| Compound | Space group | Method | Reuss bulk modulus at 300 K by r2SCAN [GPa] |
|---|---|---|---|
| Al3VO7 | R3m | r²SCAN, Reuss's bound at 300 K | 165 |
| Hf2Zr3Ir3N | P63/mcm | r²SCAN, Reuss's bound at 300 K | 190.2 |
| ordered Ba0.5Sr0.5 | Pm-3m | r²SCAN, Reuss's bound at 300 K | 9 |
| ScZr | Pmmn | r²SCAN, Reuss's bound at 300 K | 73 |
| merwinite (tricalcium magnesium disilicate) | - | r²SCAN, Reuss's bound at 300 K | 105.1 |
| Ir4Zn3Ge | Im-3m | r²SCAN, Reuss's bound at 300 K | 231.5 |
| Mg2Co5SiB2 | P4/mbm | r²SCAN, Reuss's bound at 300 K | 198.7 |
| Mg3Rh4As | Im-3m | r²SCAN, Reuss's bound at 300 K | 146.7 |
| ErGa2 | P6/mmm | r²SCAN, Reuss's bound at 300 K | 78.4 |
| NbNiB2 | Pnma | r²SCAN, Reuss's bound at 300 K | 273.9 |
| LuRhC2 | Amm2 | r²SCAN, Reuss's bound at 300 K | 145.4 |
| LaRe4Ge2 | Cmmm | r²SCAN, Reuss's bound at 300 K | 159.4 |